## Sc2GeTe4 in P2/m
G0W0@r2SCAN, before the exciton results
calculated Eg (G0W0, no excitonic correction): 1.27 eV

## Tm2SnTe in I41/amd
Boltzmann equation in r2SCAN+rVV10 results
r2SCAN BTE coherent share of κ_lat at 300 K: 1.36 %
r2SCAN BTE mode-averaged phonon linewidth normalized by frequency at 300 K: 0.55 %